At the hybrid DFT (HSE06) level, Ga5N2P3 (100) (Imm2) (film thickness 5.4 Å) shows an EA of 4.21 eV.

According to hybrid DFT (HSE06), AcCsS2 (11-20) (R-3m) (film thickness 8.9 Å) has an EA of 1.46 eV.

According to hybrid DFT (HSE06), Ag2GeS2Se (100) (Cmc21) (film thickness 17.7 Å) has an EA of 4.28 eV.

According to DFT-PBEsol, the (110) surface of NaRaIrH6 (F-43m) (8.4 Å film) (remark: doubtful: the cells may differ in a second way, such as a distortion that only some of them made, so their differences needn't come from the stated change) has an EA of 1.65 eV.

According to HSEsol, CsICl6 (11-20) (R-3m) (film thickness 5.0 Å) has an EA of 4.71 eV.

According to mBEEF, a sheet of Hf2TiS6 has an EA of 5.65 eV.

According to PBEsol+D3, a freestanding sheet of In2S2Se has an EA of 5.80 eV.

At the DFT (LDA) level, InKGe2O6 (001) (C2/c) (film thickness 10.9 Å) shows an EA of 4.90 eV.

According to sX-LDA, the (101) surface of AgTlI2 (I4/mcm) (11.1 Å film) has an EA of 3.70 eV.

According to DFT (LDA), the (001) surface of RbSnCl3 (P21/m) (7.8 Å film) has an EA of 2.04 eV.

According to r2SCAN+D4, Cd3O2Cl2 (010) (P21/c) (film thickness 10.1 Å) has an EA of 4.62 eV.

At the hybrid DFT (HSE06) level, Sn2Pb5Se7 (010) (C2/m) (film thickness 13.4 Å) shows an EA of 3.42 eV.

According to DFT (LDA), AuCsS (010) (Cmcm) (film thickness 8.4 Å) has an EA of 2.68 eV.

At the optB86b-vdW+U+SOC level, a freestanding sheet of UO2Cl shows an EA of 5.66 eV.

At the OFR2 level, the (110) surface of AuBiO2 (P21/m) (9.2 Å film) shows an EA of 4.15 eV.

At the DFT (LDA) level, PbF3 (001) (Fm-3m) (film thickness 9.0 Å) shows an EA of 5.99 eV.